DFT results

K2Np3O8(SeO3)2 (P-1) was studied in r²SCAN, where its electron mass (at 2° from [1−1−1]) equals 12 m_e. the potassium palladium fluoride K2PdF5 (P4/mmm) was studied in r²SCAN, where its electron mass (in the ab plane) equals 4.8 m_e and its electron mass (along c) equals 0.67 m_e. Within r2SCAN+U, YFe2CmO6 (Pmc21) is found to have an electron mass (along c) of 3.0 m_e, an electron mass (along b) of 9.6 m_e and an electron mass (along a) of 13 m_e. Within r²SCAN, Li2Hg(HF2)F4 (C2/m) is found to have an electron mass (along b) of 5.4 m_e and an electron mass (at 21° from [101]) of 5.6 m_e. Within r2SCAN+rVV10, TlAgBaCl6 (P312) is found to have an electron mass (in the ab plane) of 1.2 m_e and an electron mass (along c) of 0.78 m_e. K3BiPu2O9 (Cm) was studied in r²SCAN, where its electron mass (along b) equals 5.0 m_e and its electron mass (along a) equals 15 m_e. Within r²SCAN, the sodium mercury fluoride Na2HgF4 (I41/amd) is found to have an electron mass (in the ab plane) of 0.53 m_e and an electron mass (along c) of 0.70 m_e. the sodium gold uranium sulfide NaAuUS3 (Cmcm) was studied in r²SCAN, where its electron mass (along a) equals 2.1 m_e, its electron mass (along c) equals 2.3 m_e and its electron mass (along b) equals 24 m_e.